HSE06 run on baddeleyite-type hafnium dioxide, As_Hf center, spin magnetic moments of 1 and 0 μB in charge states 0 and -1, respectively (remark: one charge is never the lowest (negative U); the host also self-traps holes; from an extrapolated curve; such barriers missed their lab check, and real ones can be far lower) finished: hole capture barrier Eb (classical, CCD, initial charge state q = -1) = 0.29 eV